Computed values

Calculations on the reaction MoH2Cp2* → MoHCp2* + H* on Si-terminated hexagonal MoSi2(10-11) with harmonic transition-state theory on r2SCAN+rVV10//rev-vdW-DF2 (remark: the same calculation in rev-vdW-DF2 missed its lab check on barriers; the surface itself rearranges) yield a lg(k$_{rev}$/s⁻¹) at 300 °C, site-normalised, unit coverages of 0.1.
Calculations on the reaction MoCp(NH)* → Mo(NH)* + (Cp)* on Mo/N-terminated β-Mo2N(001) with harmonic transition-state theory on optB88-vdW//rev-vdW-DF2 (remark: the same calculation in rev-vdW-DF2 missed its lab check on barriers; the program warned about an electronic state; the saddle has no imaginary mode on a rigid slab; close to its periodic image, so may depend on the cell's size; a much lower path may exist; DFT didn't follow the whole path) yield a lg(k$_{rev}$/s⁻¹) at 300 °C, site-normalised, unit coverages of 7.9.